Zr$_2$ZnGa (P4/mmm, no. 123)
functional: r2SCAN meta-GGA
CIE 1976 lightness: 75
a* coordinate in CIELAB color space: 2
b* coordinate in CIELAB colour space: 0.00
C*$_{ab}$: 2

CsCaTaS$_4$ (P2$_1$/m, no. 11)
functional: r2SCAN+rVV10 shifted to the HSE06 gap
direct absorption onset at α = 1 μm⁻¹: 3.71 eV
theoretical absorption edge offset above E$_g$: 0.28 eV
direct absorption onset at α = 10 μm⁻¹: 3.85 eV
coefficient of direct absorption for 589 nm light: 0.00 per μm
limiting efficiency of a 0.5-micrometre-thick solar cell based on the direct absorption spectrum: 0.6 %

Rb$_4$CePm$_3$S$_8$ (R$\bar{3}$m, no. 166)
functional: r2SCAN+rVV10
m*$_{DOS}$ (electrons): 0.91 m0
conduction band effective density of states N$_c$ at room temperature: 2.2e+19 cm⁻³
splitting between the lowest CB and the next like-spin CB: 0.00 eV
ΔE from CBM to opposite-spin CBM: 0.03 eV
density of states effective mass of holes: 16 m0
hole effective density of states (Nv) at room temperature: 1.6e+21 cm⁻³

MnCoIr$_2$ (I$\bar{4}$m2, no. 119)
functional: r2SCAN meta-GGA
absorption cross section per unit volume of a small sphere in water from 400 to 700 nm: 8.5 μm²/μm³
absorption cross section per unit volume of a small sphere in water from 700 to 1350 nm: 3.0 μm²/μm³

ScPd$_5$ (Cmmm, no. 65)
functional: r2SCAN meta-GGA
Sc 3d partial density of states at the Fermi level per eV per Sc atom: 0.19
Pd 4d partial density of states at the Fermi level per eV per Pd atom: 0.64

PdBiSb (F-43m)
functional: r2SCAN+rVV10
reflectance dip wavelength: 620 nm
reflectivity at the dip wavelength: 58 %

TiVCP (P-3m1)
functional: r2SCAN meta-GGA
mean atoms-in-molecules (AIM) basin volume for Ti: 8.6 Å^3
mean atoms-in-molecules (AIM) basin volume for V: 8.3 Å^3
mean atoms-in-molecules (AIM) basin volume for C: 12.1 Å^3
mean atoms-in-molecules (AIM) basin volume for P: 18.0 Å^3

UFe2Si2 (I4/mmm)
functional: r2SCAN meta-GGA
U 6d partial density of states at the Fermi level per eV per U atom: 0.32
U 5f partial density of states at the Fermi level per eV per U atom: 0.74
Fe 3d partial density of states at the Fermi level per eV per Fe atom: 0.46
Si 3p partial density of states at the Fermi level per eV per Si atom: 0.14

CdCoPuO$_6$ (P$\bar{3}$1c, no. 163)
functional: r2SCAN+U
absolute local spin moment on Pu including SOC: 1.09 μB

Tl3NdEr2S6 (C2/m)
functional: r2SCAN+rVV10
CBM effective mass: 1.10 m0

La4O2Se3 (C2/m)
functional: r2SCAN meta-GGA
CIE 1976 lightness: 42
a* coordinate in CIELAB color space: -3
b* coordinate in CIELAB colour space: -9
C*$_{ab}$: 9

CoTeSe (P2$_1$3, no. 198)
functional: r2SCAN meta-GGA
Co 3d partial density of states at the Fermi level per eV per Co atom: 0.32
Te 5s partial density of states at the Fermi level per eV per Te atom: 0.010
Te 5p partial density of states at the Fermi level per eV per Te atom: 0.37
Se 4p partial density of states at the Fermi level per eV per Se atom: 0.18

ErPdSi (Pmmn, no. 59)
functional: r2SCAN meta-GGA
d$_{NN}$(Pd–Si): 2.49 Å
d$_{NN}$(Er–Pd): 2.86 Å
d$_{NN}$(Er–Si): 2.94 Å

Y$_2$CoNiB$_2$N$_2$ (P$\bar{4}$m2, no. 115)
functional: r2SCAN meta-GGA
volume per atom: 11.2 A^3/atom

Ba$_3$Zn$_2$NpO$_9$ (P$\bar{3}$m1, no. 164)
functional: r2SCAN meta-GGA
mean atoms-in-molecules (AIM) basin volume for Ba: 22.1 Å^3
mean atoms-in-molecules (AIM) basin volume for Zn: 8.6 Å^3
mean atoms-in-molecules (AIM) basin volume for Np: 12.7 Å^3
mean atoms-in-molecules (AIM) basin volume for O: 13.0 Å^3

SmBr$_2$F (R3m, no. 160)
functional: r2SCAN+rVV10
m*$_{DOS}$ (electrons): 1.1 m0
conduction band effective density of states N$_c$ at room temperature: 2.8e+19 cm⁻³
splitting between the lowest and second-lowest conduction bands: 1.11 eV
effective mass of holes: 1.1 m0
density of states effective mass of holes: 1.7 m0
hole effective density of states (Nv) at room temperature: 5.5e+19 cm⁻³